DFT results

B2GP-PLYP-D3(BJ)//ωB97X-D3(BJ) run on reaction CrO₂Br₂(g) → CrO₂Br(g) + Br(g) (remark: not checked against measurements; the double hybrid and the other functionals disagree; spin-contaminated) finished: dissociation energy at 0 K = 3.84 eV
r²SCAN-D4//ωB97X-D3(BJ) run on ZnCl(OH)(g) dissociating to ZnCl(g) and OH(g) (remark: not checked against measurements) finished: dissociation energy at 0 K = 4.02 eV
PBE0-D3(BJ)//ωB97X-D3(BJ) run on H atom loss from gas-phase CHF=CH to form CHFC, parent molecule: 2-fluorovinyl radical (remark: not checked against measurements) finished: dissociation energy at 0 K = 4.23 eV
B2GP-PLYP-D3(BJ)//ωB97X-D3(BJ) run on reaction SnHF₂(g) → SnHF(g) + F(g) (remark: not checked against measurements) finished: dissociation energy at 0 K = 3.43 eV
B2GP-PLYP-D3(BJ)//ωB97X-D3(BJ) run on loss of one Si atom from Si(NH₃) to give NH₃ in the gas phase (remark: not checked against measurements) finished: dissociation energy at 0 K = 0.91 eV
PBE0-D3(BJ)//ωB97X-D3(BJ) run on reaction BOF(g) → BF(g) + O(g) (remark: not checked against measurements) finished: dissociation energy at 0 K = 7.45 eV
r²SCAN-D4//ωB97X-D3(BJ) run on reaction NbF₅(PH₃)(g) → NbF₄(PH₃)(g) + F(g) (remark: not checked against measurements) finished: dissociation energy at 0 K = 5.53 eV
B2GP-PLYP-D3(BJ)//ωB97X-D3(BJ) run on the gas-phase dissociation MoF(OH) → MoF + OH (remark: not checked against measurements) finished: dissociation energy at 0 K = 4.24 eV
CCSD(T)//ωB97X-D3(BJ) run on the gas-phase dissociation RuBr(CO)3 → Ru(CO)3 + Br (remark: not checked against measurements) finished: dissociation energy at 0 K = 2.95 eV
ωB97M-V//ωB97X-D3(BJ) run on reaction GaH(PH₃)(g) → Ga(PH₃)(g) + H(g) (remark: not checked against measurements) finished: dissociation energy at 0 K = 2.84 eV
B2GP-PLYP-D3(BJ)//ωB97X-D3(BJ) run on reaction HOI(g) → OH(g) + I(g) (remark: not checked against measurements) finished: dissociation energy at 0 K = 1.91 eV
B2GP-PLYP-D3(BJ)//ωB97X-D3(BJ) run on the gas-phase dissociation InCl(NMe2) → InCl + NMe2 (remark: not checked against measurements) finished: dissociation energy at 0 K = 0.53 eV
B2GP-PLYP-D3(BJ)//ωB97X-D3(BJ) run on Ni(CO)₃(OH₂)(g) dissociating to Ni(CO)₃(g) and H₂O(g) (remark: not checked against measurements) finished: dissociation energy at 0 K = 0.43 eV
PBE0-D3(BJ)//ωB97X-D3(BJ) run on CoF(OH)(g) dissociating to CoF(g) and OH(g) (remark: not checked against measurements; a ground state's spin is unsure) finished: dissociation energy at 0 K = 4.19 eV
B2GP-PLYP-D3(BJ)//ωB97X-D3(BJ) run on gas-phase dissociation RhMeF2 → RhMeF + F (remark: not checked against measurements) finished: dissociation energy at 0 K = 3.97 eV
PBE0-D3(BJ)//ωB97X-D3(BJ) run on the gas-phase dissociation InFI → InI + F (remark: not checked against measurements) finished: dissociation energy at 0 K = 2.84 eV
B2GP-PLYP-D3(BJ)//ωB97X-D3(BJ) run on the gas-phase dissociation BCl3(SMe2) → BCl2(SMe2) + Cl (remark: not checked against measurements) finished: dissociation energy at 0 K = 4.70 eV
r²SCAN-D4//ωB97X-D3(BJ) run on reaction LaI₂(OH)(g) → LaI(OH)(g) + I(g) (remark: not checked against measurements) finished: dissociation energy at 0 K = 3.89 eV
ωB97M-V//ωB97X-D3(BJ) run on SnH₂(OH)(g) dissociating to SnH₂(g) and OH(g) (remark: not checked against measurements) finished: dissociation energy at 0 K = 2.72 eV
PBE0-D3(BJ)//ωB97X-D3(BJ) run on gas-phase dissociation GeHEt3 → GeHEt2 + C2H5 (remark: not checked against measurements) finished: dissociation energy at 0 K = 3.11 eV
ωB97M-V//ωB97X-D3(BJ) run on the gas-phase dissociation NHEt → CH2=NH + CH3, parent molecule: ethylaminyl radical (remark: not checked against measurements) finished: dissociation energy at 0 K = 0.91 eV
CCSD(T)//ωB97X-D3(BJ) run on reaction InCl₂I(g) → InCl₂(g) + I(g) (remark: not checked against measurements) finished: dissociation energy at 0 K = 2.61 eV
ωB97M-V//ωB97X-D3(BJ) run on gas-phase dissociation TiF3(NMe2) → TiF3 + NMe2 (remark: not checked against measurements) finished: dissociation energy at 0 K = 3.01 eV
CCSD(T)//ωB97X-D3(BJ) run on the gas-phase dissociation SO(OH) → S(OH) + O (remark: not checked against measurements) finished: dissociation energy at 0 K = 4.87 eV
r²SCAN-D4//ωB97X-D3(BJ) run on gas-phase CdH homolysis to Cd and H (remark: not checked against measurements) finished: dissociation energy at 0 K = 0.92 eV
CCSD(T)//ωB97X-D3(BJ) run on gas-phase dissociation Zn(tBu) → Zn + tBu (remark: not checked against measurements) finished: dissociation energy at 0 K = 0.43 eV
B2GP-PLYP-D3(BJ)//ωB97X-D3(BJ) run on RuCl(CO)₄(g) dissociating to RuCl(CO)₃(g) and CO(g) (remark: not checked against measurements) finished: dissociation energy at 0 K = 1.18 eV
PBE0-D3(BJ)//ωB97X-D3(BJ) run on the gas-phase dissociation CH2CN → CHCN + H, parent molecule: cyanomethyl radical (remark: not checked against measurements) finished: dissociation energy at 0 K = 4.26 eV
ωB97M-V//ωB97X-D3(BJ) run on the gas-phase dissociation C5F12 → CF3CF2CFCF2CF3 + F, parent molecule: perfluoropentane (remark: not checked against measurements) finished: dissociation energy at 0 K = 4.84 eV
PBE0-D3(BJ)//ωB97X-D3(BJ) run on Lu(OH)₂(g) dissociating to Lu(OH)(g) and OH(g) (remark: not checked against measurements) finished: dissociation energy at 0 K = 4.50 eV
B2GP-PLYP-D3(BJ)//ωB97X-D3(BJ) run on Ru(CO)₄(g) dissociating to Ru(CO)₃(g) and CO(g) (remark: not checked against measurements) finished: dissociation energy at 0 K = 1.81 eV
CCSD(T)//ωB97X-D3(BJ) run on the gas-phase dissociation Zr(OH) → Zr + OH (remark: not checked against measurements; an atom's spin-orbit lowering may be too small) finished: dissociation energy at 0 K = 5.30 eV